Calculated properties

When HBr-mediated Al–As bond scission in the AlAs model cluster AlCl₂(H₂O)-AsH₂ in water (3 further explicit waters, etchant at 1 mol/L, its parts already together, an alternative to the lowest path found, a path on which the metal first binds the new group) is calculated with r²SCAN-D4/SMD//B3LYP-D4 (remark: this method missed its lab check; the metal has fewer neighbors than in many solids, so may react far more easily than its film; the metal may hold too few waters; ωB97M-V's barriers on metals are below measured ones), the Gibbs free energy barrier at 25 °C (largest rise from the reactants or any preceding minimum) is 50.3 kJ/mol.

We ran r²SCAN-D4/SMD//B3LYP-D4 on the aqueous cleavage of the Si-Si bond of SiF-Si under the dimer of a nine-atom cage cut from Si(100) and capped with H (a cluster model of silicon) by water (neat H₂O, 3 added explicit H₂O, associative route other than the lowest-lying one located) (remark: this method missed its lab check; rough, as a constrained structure stands in for a saddle) and found that its Gibbs free energy barrier at 25 °C (largest rise from the reactants or any preceding minimum) is 84.3 kJ/mol.

When the oxidation of the Si–H bond in the silicon cluster model SiH(SiH$_3$)(OH)–H by peracetic acid in water (with 3 extra water molecules treated explicitly, 1 mol L⁻¹ etchant, oxidation via a multistep mechanism) is calculated with ωB97M-V/C-PCM//B3LYP-D4 (remark: this method missed its lab check), the Gibbs free energy barrier at 25 °C (largest rise from the reactants or any preceding minimum) is 106.0 kJ/mol and the log₁₀(k$_{TST}$/s⁻¹) per bond (25 °C, [etchant] = 1 M) is -5.8.

When the aqueous cleavage of the Hf-O bond of HfF3-OSi(OH)3 (a cluster model of a silicate of Hf) by HF with H3O⁺ (3 further explicit waters, etchant at 1 mol/L, its parts already together, an alternative to the lowest path found, a path on which the metal first binds the new group) is calculated with r²SCAN-D4/SMD//B3LYP-D4 (remark: this method missed its lab check; the metal has fewer neighbors than in many solids, so may react far more easily than its film; the metal may hold too few waters; ωB97M-V's barriers on metals are below measured ones; forms with a further bridge, which can be much lower, were left out), the Gibbs free energy barrier at 25 °C (largest rise from the reactants or any preceding minimum) is 38.2 kJ/mol.